We ran DFT (r2SCAN) on Ti2NH in I41/amd and found that its density is 4.89 g/cm³, its cohesive energy is 5.34 eV/atom and its states at Fermi level is 0.48 per eV per atom.

We ran DFT (r2SCAN) on BaNpO₃ in Pnma and found that its magnetic moment is 0.0 μB per atom.